{"compound": "ScIrAs", "space_group": "P-62m", "system": "S_{As} (next to 6 Ir and 3 Sc), 16.7% S", "method": "vdW-DF-cx", "density of electronic states g(E) within roughly 0.4 eV on either side of the Fermi level [states/eV per atom]": 0.426}
{"compound": "1T-ZrTe₂", "system": "Cl_{Te}, 1 in 18", "method": "r²SCAN+D3(BJ)", "density of electronic states g(E) within roughly 0.4 eV on either side of the Fermi level [states/eV per atom]": 0.264}